compound & functional & self-trapping energy [eV] & hopping barrier [eV] & optical depth [eV] \\
\hline
a hole in corundum Ga2O3 at strains of +0.7% and 0% & PBEsol with a tuned U & 0.597 & 0.406 & 2.27 \\